DFT results

r2SCAN+U+rVV10 run on MoF4 [I4/m] finished: largest atomic moment = 0.99 μB, magnetisation = 0.00 T, lead of parallel spins over the best other order = -44 meV per magnetic atom
LAK run on tetragonal PtRuO4 [I41md, #109] finished: volume = 11 Å³/atom
r2SCAN+U run on triclinic NiFeHTeO6 [P1, #1] finished: bulk modulus = 142 GPa
r2SCAN+U run on LiMg6CrV6O14 [R-3] finished: shear modulus = 113 GPa, Young's modulus = 278 GPa